| Crystal | Space group | Theory | Bulk modulus [GPa] |
|---|---|---|---|
| NiIrTaTe2 | Pnma | r2SCAN+rVV10 | 58 |